Calculated properties

Within PBEsol ΔSCF on r2SCAN+rVV10 geometries, a surface Hf atom (bonded to 4 O, and to O of the adsorbate; 0.8 Å below the adsorbate-free surface's top heavy atom) beside intact adsorbed HCOOH on bare monoclinic HfO2(001) (coverage 0.95 per nm²) (remark: its lab check passed, but had no case like this; the surface is metastable, as it has a lower form; at best metastable, as a reacted form is lower; a bond of the surface opens; less sure for a transition metal in a compound) is found to have a XPS chemical shift of Hf 4f7/2 from the substrate component of -0.11 eV.
A Hf atom (bonded to 4 I, and to 2 O of the surface) of intact adsorbed HfI4 on a-SiO₂ terminated by OSi(CH3)3 (2.1 nm⁻²) and OH (2.1 nm⁻²) (at a coverage of 0.69/nm²) was studied in PBEsol ΔSCF on r2SCAN+rVV10 geometries (remark: not checked against measurements; one small patch, and a learned potential made the glass; the surface is metastable, as it has a lower form; less sure for a transition metal in a compound), where its ΔBE(Hf 4f7/2) vs. gas-phase HfI₄ (reference Hf bonded to 4 I) equals -1.66 eV.
A Hf atom (bonded to 4 N, and to 2 N of the surface) of intact adsorbed Hf(NMe2)4 on bare AlN(10-10) (coverage 0.59 per nm²) was studied in r2SCAN ΔSCF on r2SCAN+rVV10 geometries (remark: not checked against measurements; partly dissociated, with a bond stretched by over 18%; less sure for a transition metal in a compound), where its Hf 4f7/2 CLS (reference: Hf bonded to 4 N in gas-phase TDMAHf) equals 1.31 eV, its initial-state component of the Hf 4f7/2 CLS relative to Hf bonded to 4 N in gaseous TDMAH equals 2.55 eV and its core-hole screening contribution to the Hf 4f7/2 BE shift, referenced to Hf bonded to 4 N in gaseous tetrakis(dimethylamino)hafnium equals -1.24 eV.
Within HSE06 ΔSCF on r2SCAN+rVV10 geometries, a Hf atom (in Cl3Hf; bonded to 3 Cl, and to 2 S of the surface) of the adsorbed product of the step S-H* + HfCl4 → S-HfCl3* + HCl on SH/H-terminated Ge(100)-(2×1) (one of each per dimer, all SH on the same side of the dimer row) (at a coverage of 0.78/nm²) (remark: not checked against measurements; the product may have lower forms; less sure, as electrons probably drifted into a level that the hole pulls down; less sure for a transition metal in a compound) is found to have a ΔBE(Hf 4f7/2) vs. gas-phase HfCl₄ (reference Hf bonded to 4 Cl) of -2.52 eV.